Calculated properties

compound, symmetry, functional, formation energy [eV/atom]
O20 Sr19, P4/n, r2SCAN meta-GGA, -2.8